| formula | case | method | remark | E_sol (vs. free gas, < 0 if bound) [eV] | change in zero-point energy on dissolution [eV] |
|---|---|---|---|---|---|
| amorphous hydrogenated carbon (a-C:H) containing 36 at.% hydrogen (C96H54 model) | one CO molecule, lowest-energy solute site in one amorphous cell, centred 2.3 Å from the nearest atom of the solute-free host, minimum solute–host separation r(O–H) = 2.38 Å | r2SCAN+rVV10 | not checked against measurements; the glass is a bond-switching model; for the intact gas, which may also react with the glass | -0.22 | 0.04 |